Within DFT (PBE), NiSi2 (space group Fm-3m) is found to have a lowest optical-branch frequency at the BZ center (negative for an imaginary mode) of 297.3 cm^-1.
Cu₂Fe (space group Fm-3m) was studied in PET-OMat-S (machine-learned potential), where its mean atomic volume equals 14.4 Å³/atom.
Cu6PtGa (space group P4/mmm) (-2% biaxial strain in the (110) plane) was studied in DFT (PBE), where its mean atomic volume equals 12.7 Å³/atom.
Within DFT (PBE), CsCl-type AuMn ((111) in-plane biaxial strain of +3%, no out-of-plane cell relaxation) is found to have a total magnetic moment per atom of 0.00 μ_B/atom.
Within PBEsol+U, chalcopyrite ZnSiAs2 (space group I-42d) (-3% biaxial strain in the (100) plane) is found to have a harmonic mean of the directional hole effective masses of 0.173 m_0, a strain energy of 15.31 meV atom⁻¹ and an average in-plane stress (tensile positive) of -3.938 GPa.
Within Stillinger-Weber (force field), Cd4SeTe3 (space group P-4m2) is found to have a B_0 of 45 GPa.
Nb₂AgLiO₆ (space group R3) (under biaxial strain of +2.4% in the (0001) plane) was studied in DFT (PBE) (remark: doubtful), where its harmonic mean of the directional hole effective masses equals 2.629 m_0.
Pb₂BiLiO₆ (space group P4/mmm) (at the lattice parameters of LiBiHf₂O₆) was studied in DFT (PBE), where its average distance from each atom to its closest neighbor equals 2.211 Å and its average distance from the Pb site to its 6 nearest neighbors equals 2.080 Å.
4H-ZnS (space group P6₃mc) (under biaxial strain of +1% in the (0001) plane) was studied in HSE06@PBE, where its computed bandgap equals 3.52 eV. Experiment gives unstrained ZnS (4H, P63mc) a band gap of 3.85 eV.
Within r2SCAN+rVV10, WS₂ (space group P6₃/mmc) (at the lattice parameters of WSe₂) is found to have a computed bandgap of 0.63 eV. As measured, unstrained WS2 (layer-type, P63/mmc) has a band gap of 1.35 eV.
SnSi₅ (space group C2/m) (under biaxial strain of -3% in the (100) plane) was studied in DFT (LDA), where its computed bandgap equals 0.00 eV.
Ti3MoAl8 (space group Amm2) was studied in DFT (r2SCAN), where its electronic density of states near the Fermi level (within about 0.4 eV) equals 0.494 states/eV per atom.